First-principles data

| Formula | Symmetry | Functional | Result |
|---|---|---|---|
| La2Co3Ge | R-3m | r²SCAN | electrons per atom (filled shells, Ge 4s) 1.4; band centre from the Fermi level (filled shells, Ge 4s) -8.56 eV; electrons per atom (filled shells, Ge 4p) 3.0; band centre from the Fermi level (filled shells, Ge 4p) -2.67 eV |
| Fr5HF4 | I4/m | r2SCAN+rVV10 | electrons per atom (filled shells, H 1s) 1.6; band centre from the valence band top (filled shells, H 1s) -0.40 eV; electrons per atom (filled shells, F 2p) 5.8; band centre from the valence band top (filled shells, F 2p) -3.18 eV |
| ZrRhPdPt | #47 | r²SCAN | electrons per atom (filled shells, Pt 5d) 8.9; band centre from the Fermi level (filled shells, Pt 5d) -3.48 eV |
| K7Pt4(CN)16·6H2O | #2 | r2SCAN+rVV10 | electrons per atom (filled shells, K 3p) 6.0; band centre from the Fermi level (filled shells, K 3p) -12.22 eV; electrons per atom (filled shells, Pt 5d) 8.5; band centre from the Fermi level (filled shells, Pt 5d) -4.32 eV; electrons per atom (filled shells, C 2p) 2.6; band centre from the Fermi level (filled shells, C 2p) -4.46 eV |
| AuZnGe | #216 | r²SCAN | electrons per atom (filled shells, Ge 4p) 3.2; band centre from the Fermi level (filled shells, Ge 4p) -3.47 eV |
| RuTa2(P2O7)3 | #14 | r²SCAN | electrons per atom (filled shells, Ru 4d) 6.6; band centre from the valence band top (filled shells, Ru 4d) -0.97 eV; electrons per atom (filled shells, Ta 5d) 2.1; band centre from the valence band top (filled shells, Ta 5d) -8.17 eV; electrons per atom (filled shells, P 3p) 0.9; band centre from the valence band top (filled shells, P 3p) -8.79 eV |
| VFeSi | #62 | r²SCAN | electrons per atom (filled shells, V 3d) 4.1; band centre from the Fermi level (filled shells, V 3d) -2.01 eV; electrons per atom (filled shells, Fe 3d) 6.9; band centre from the Fermi level (filled shells, Fe 3d) -2.81 eV; electrons per atom (filled shells, Si 3p) 3.1; band centre from the Fermi level (filled shells, Si 3p) -4.12 eV |
| MgPt2Ag | #139 | r²SCAN | electrons per atom (filled shells, Pt 5d) 9.3; band centre from the Fermi level (filled shells, Pt 5d) -2.65 eV; electrons per atom (filled shells, Ag 4d) 9.8; band centre from the Fermi level (filled shells, Ag 4d) -4.68 eV |
| Sc5Zr5Ga6 | #38 | r²SCAN | electrons per atom (filled shells, Ga 4p) 2.7; band centre from the Fermi level (filled shells, Ga 4p) -1.64 eV |
| Sr3Pt8Bi | R3m | r²SCAN | electrons per atom (filled shells, Pt 5d) 9.1; band centre from the Fermi level (filled shells, Pt 5d) -3.11 eV; electrons per atom (filled shells, Bi 6s) 1.9; band centre from the Fermi level (filled shells, Bi 6s) -11.27 eV; electrons per atom (filled shells, Bi 6p) 3.2; band centre from the Fermi level (filled shells, Bi 6p) -3.76 eV |
| YSc2As | #63 | r²SCAN | electrons per atom (filled shells, Y 4d) 2.2; band centre from the Fermi level (filled shells, Y 4d) -1.52 eV; electrons per atom (filled shells, Sc 3d) 1.8; band centre from the Fermi level (filled shells, Sc 3d) -1.43 eV; electrons per atom (filled shells, As 4s) 1.5; band centre from the Fermi level (filled shells, As 4s) -11.61 eV |
| AgCd2TeO6 | P1 | r²SCAN | electrons per atom (filled shells, Te 5p) 1.2; band centre from the valence band top (filled shells, Te 5p) -5.66 eV; electrons per atom (filled shells, O 2p) 5.1; band centre from the valence band top (filled shells, O 2p) -2.88 eV |
| Ce2PdGa10 | I4/mmm | r²SCAN | electrons per atom (filled shells, Ce 5d) 2.0; band centre from the Fermi level (filled shells, Ce 5d) -2.87 eV; electrons per atom (filled shells, Ce 4f) 1.2; band centre from the Fermi level (filled shells, Ce 4f) -0.54 eV; electrons per atom (filled shells, Pd 4d) 9.2; band centre from the Fermi level (filled shells, Pd 4d) -4.14 eV |
| EuZnSi | #194 | r²SCAN | electrons per atom (filled shells, Eu 5d) 1.8; band centre from the Fermi level (filled shells, Eu 5d) -2.83 eV; electrons per atom (filled shells, Eu 4f) 6.8; band centre from the Fermi level (filled shells, Eu 4f) -0.31 eV; electrons per atom (filled shells, Zn 3d) 9.9; band centre from the Fermi level (filled shells, Zn 3d) -7.50 eV |
| Fe8Co2Ni | #12 | r²SCAN | electrons per atom (filled shells, Fe 3d) 6.7; band centre from the Fermi level (filled shells, Fe 3d) -2.75 eV; electrons per atom (filled shells, Co 3d) 7.7; band centre from the Fermi level (filled shells, Co 3d) -2.89 eV; electrons per atom (filled shells, Ni 3d) 8.7; band centre from the Fermi level (filled shells, Ni 3d) -3.08 eV |
| NdCu2In | #225 | r²SCAN | electrons per atom (filled shells, Nd 5d) 2.7; band centre from the Fermi level (filled shells, Nd 5d) -2.17 eV; electrons per atom (filled shells, Cu 3d) 9.7; band centre from the Fermi level (filled shells, Cu 3d) -2.80 eV; electrons per atom (filled shells, In 5s) 1.2; band centre from the Fermi level (filled shells, In 5s) -5.79 eV |
| FeSnF6 | #12 | r2SCAN+U | electrons per atom (filled shells, F 2p) 5.7; band centre from the valence band top (filled shells, F 2p) -5.33 eV |
| Zr2TiPd4Sb4 | #121 | r²SCAN | electrons per atom (filled shells, Sb 5s) 1.6; band centre from the valence band top (filled shells, Sb 5s) -9.71 eV; electrons per atom (filled shells, Sb 5p) 3.7; band centre from the valence band top (filled shells, Sb 5p) -2.99 eV |
| SrHfSi2O7 | #14 | r²SCAN | electrons per atom (filled shells, Hf 5d) 1.7; band centre from the valence band top (filled shells, Hf 5d) -3.27 eV; electrons per atom (filled shells, Si 3p) 0.9; band centre from the valence band top (filled shells, Si 3p) -3.99 eV; electrons per atom (filled shells, O 2p) 5.1; band centre from the valence band top (filled shells, O 2p) -2.35 eV |
| Ca2Cu15Zn2 | #166 | r²SCAN | electrons per atom (filled shells, Cu 3d) 9.8; band centre from the Fermi level (filled shells, Cu 3d) -3.12 eV; electrons per atom (filled shells, Zn 3d) 10; band centre from the Fermi level (filled shells, Zn 3d) -7.73 eV |
| Ba8PtGa2 | C2/m | r2SCAN+rVV10 | electrons per atom (filled shells, Ba 5p) 6.0; band centre from the Fermi level (filled shells, Ba 5p) -14.40 eV; electrons per atom (filled shells, Pt 5d) 9.5; band centre from the Fermi level (filled shells, Pt 5d) -3.27 eV; electrons per atom (filled shells, Ga 4s) 1.8; band centre from the Fermi level (filled shells, Ga 4s) -5.56 eV |
| Ba6UO8 | Fm-3m | r2SCAN+U | electrons per atom (filled shells, O 2p) 5.1; band centre from the Fermi level (filled shells, O 2p) -4.56 eV |
| K3PaNb2O9 | #164 | r²SCAN | electrons per atom (filled shells, K 3p) 6.0; band centre from the valence band top (filled shells, K 3p) -11.44 eV; electrons per atom (filled shells, Pa 6d) 1.7; band centre from the valence band top (filled shells, Pa 6d) -2.89 eV; electrons per atom (filled shells, Pa 5f) 1.5; band centre from the valence band top (filled shells, Pa 5f) -1.74 eV |
| RbGdAgTe3 | #63 | r2SCAN+rVV10 | electrons per atom (filled shells, Rb 4p) 6.0; band centre from the Fermi level (filled shells, Rb 4p) -10.84 eV; electrons per atom (filled shells, Ag 4d) 9.8; band centre from the Fermi level (filled shells, Ag 4d) -4.05 eV; electrons per atom (filled shells, Gd 5d) 2.0; electrons per atom (filled shells, Gd 4f) 7.1 |